With DFT (PBEsol), we obtain for Mn2BiSbSe4I2 (space group Cm) a mean distance from Sb to its 5 nearest neighbours of 2.858 Å and a mean distance from Bi to its 5 nearest neighbours of 2.926 Å.